Calculated properties

(010) monoclinic AgGaSSe surface (Cc, monoclinic), 4.1 Å thick film by r2SCAN+rVV10 (remark: doubtful: it includes the strain energy of another functional's geometry) → γ_surf 0.4 J m⁻²
(100) orthorhombic O₄TiV surface (Cmmm, orthorhombic), 6.4 Å thick film by SevenNet-l3i5 (machine-learned potential) → γ_surf 0.3 J m⁻²
ZrGe (Fm-3m), (001) surface, 21.6 Å film by DFT (LDA) (remark: doubtful: it includes the strain energy of another functional's geometry) → γ_surf 1.2 J m⁻²
(0001) hexagonal AuMg₃ surface (P6₃/mmc, hexagonal), 17.0 Å thick film by SevenNet-l3i5 (machine-learned potential) → γ_surf 0.6 J m⁻²
(001) cubic Pb surface (Fm3̄m, cubic), 12.3 Å thick film by WC (remark: doubtful: it includes the strain energy of another functional's geometry) → γ_surf 0.4 J m⁻²; vs lab value: Pb (fcc, Fm-3m): mean surface energy = 0.61 J/m² (best value, extrapolated to 0 K)
ScAgS2 (R3m), (11-20) surface, 7.4 Å film by SevenNet-0 (machine-learned potential) → γ_surf 0.5 J m⁻²
IrO2 (Pa-3), (110) surface, 3.4 Å film by DFT (r2SCAN) (remark: doubtful: it includes the strain energy of another functional's geometry) → γ_surf 2.0 J m⁻²
(112̄0) rhombohedral CuTa surface (R3̄m, rhombohedral), 9.8 Å thick film by DFT-PBE → γ_surf 1.9 J m⁻²
(110) cubic GeIrMn₂ surface (F4̄3m, cubic), 4.1 Å thick film by DFT-PBEsol → γ_surf 1.9 J m⁻²
Co3NiCu2 (C2/m), (100) surface, 8.3 Å film by EAM (force field) → γ_surf 1.8 J m⁻²
(100) monoclinic In₂N₅Sc₃ surface (C2/m, monoclinic), 4.7 Å thick film by PET-OMAD-S (machine-learned potential) → γ_surf 2.9 J m⁻²
(110) orthorhombic AuIn₄ surface (Ccce, orthorhombic), 8.3 Å thick film by PET-OMat-S (machine-learned potential) → γ_surf 0.4 J m⁻²